Q: What does r²SCAN give for BaY6Si3B6O24F2 (P3m1, #156)?
A: The electron effective mass m* is 1.10 m_e.

Q: What does r2SCAN+rVV10 give for PdSe4S2Br2 (P-1, #2)?
A: The electron effective mass m* is 1.00 m_e.

Task: estimate the r²SCAN result for K3YIn2O6 (C2/m, #12).
Answer: electron effective mass m* 0.38 m_e

Q: What does r²SCAN give for TlMgVO4 (F-43m, #216)?
A: The electron effective mass m* is 1.80 m_e.

Task: estimate the r2SCAN+rVV10 result for KBa2NpS5 (Immm).
Answer: electron effective mass m* 3.10 m_e

Q: What does r2SCAN+rVV10 give for C16H12BrFO2S (P-1)?
A: The electron effective mass m* is 6.60 m_e.

Q: What does r²SCAN give for CsMgGaF6 (Imma, #74)?
A: The electron effective mass m* is 0.55 m_e.

Q: What does r²SCAN give for Ac2OsO6 (P2_1/c, #14)?
A: The electron effective mass m* is 10.00 m_e.

Task: estimate the r²SCAN result for Bi(TeO3)F (Pca2_1, #29).
Answer: electron effective mass m* 1.70 m_e

Q: What does r²SCAN give for Sc3Au3Sb4 (I-43d, #220)?
A: The electron effective mass m* is 0.36 m_e.

Task: estimate the r²SCAN result for PdCrPaO6 (P-31c, #163).
Answer: electron effective mass m* 2.10 m_e

Task: estimate the r²SCAN result for RbLi2P (Pmmn, #59).
Answer: electron effective mass m* 0.33 m_e

Task: estimate the r2SCAN+U result for WP2O7 (P2_1, #4).
Answer: electron effective mass m* 8.30 m_e

Q: What does r2SCAN+rVV10 give for K3Na2GaBr6 (C2/m, #12)?
A: The electron effective mass m* is 0.82 m_e.

Task: estimate the r²SCAN result for MnSc2ZrS6 (R3).
Answer: electron effective mass m* 2.00 m_e

Q: What does r²SCAN give for AcNiPuS4 (P-1, #2)?
A: The electron effective mass m* is 6.30 m_e.

Q: What does r²SCAN give for Sr2AgBiO6 (P21/c)?
A: The electron effective mass m* is 3.60 m_e.

Q: What does r2SCAN+rVV10 give for Cs3NaNp2S6 (C2/m, #12)?
A: The electron effective mass m* is 14.00 m_e.

Task: estimate the r2SCAN+U result for Sr4FeNbO8 (Cmmm, #65).
Answer: electron effective mass m* 1.70 m_e

Task: estimate the r2SCAN+U result for RbPbMoF6 (Imma, #74).
Answer: electron effective mass m* 0.86 m_e

Q: What does r2SCAN+rVV10 give for Rb2H4TeO6 (C2/c, #15)?
A: The electron effective mass m* is 0.56 m_e.

Q: What does r2SCAN+U give for CeCr2VO6 (R3, #146)?
A: The electron effective mass m* is 13.00 m_e.

Task: estimate the r2SCAN+rVV10 result for Rb2K2ZnAs2 (R-3m, #166).
Answer: electron effective mass m* 0.27 m_e

Task: estimate the r²SCAN result for BiMg2VO6 (Cmcm, #63).
Answer: electron effective mass m* 1.80 m_e

Q: What does r²SCAN give for BaRh(SO4)2 (P-1, #2)?
A: The electron effective mass m* is 6.70 m_e.

Q: What does r2SCAN+rVV10 give for KPdAsS4 (I4/mcm, #140)?
A: The electron effective mass m* is 0.64 m_e.

Task: estimate the r²SCAN result for Ca3AgHf3F20 (P6_3/m, #176).
Answer: electron effective mass m* 1.10 m_e

Q: What does r²SCAN give for RbLiZn2O3 (P42/mnm)?
A: The electron effective mass m* is 0.35 m_e.

Task: estimate the r2SCAN+U result for CaSnVF6 (P-31c, #163).
Answer: electron effective mass m* 0.87 m_e

Q: What does r²SCAN give for Na2ThP2 (P-3m1)?
A: The electron effective mass m* is 0.79 m_e.

Task: estimate the r²SCAN result for NaBaRhH6 (F-43m, #216).
Answer: electron effective mass m* 0.68 m_e

Q: What does r2SCAN+rVV10 give for HgCdSnSe4 (I-4, #82)?
A: The electron effective mass m* is 0.12 m_e.